DFT results

Crystal  Case  Theory  Remark  In 1s XPS binding energy shift (initial-state approximation) referenced to the mean of all In sites in the defect-free film [eV]  In 1s binding energy shift in the initial-state approximation, relative to the same atom without the defect [eV]
underdense amorphous InGaZnO<sub>4</sub> of density 5.53 g/cm³  In atom (bonded to 5 O; 2.71 Å from the defect) at an O vacancy holding one H (charge -1; as H on metal; the missing O was bonded to 3 In and 1 Ga; nearest metals Ga at 1.9 Å, In at 2.6 Å, In at 2.7 Å, In at 3.1 Å and Ga at 3.2 Å)  DFT-r2SCAN  not checked against measurements; a learned potential made the glass; metals trap two of the electrons, and in HSE06 such forms are almost never as stable as charge +1; includes a lasting rearrangement of the glass; without the cell's charged background, about 0.2 eV higher per unit of positive charge; with the core hole its sign may differ  -0.03  0.11
a-In–Ga–Zn–O with cation ratio In:Ga:Zn = 1:2:1  In atom (bonded to 5 O; 3.01 Å from the defect) at an O vacancy holding two H (charge 0; as two H on metals; the missing O was bonded to 1 Ga and 3 Zn; nearest metals Zn at 1.7 Å, Zn at 1.9 Å, Zn at 1.9 Å, Ga at 2.4 Å and In at 3.5 Å)  DFT-r2SCAN  not checked against measurements; a learned potential made the glass; includes a lasting rearrangement of the glass; with the core hole its sign may differ  0.02  0.07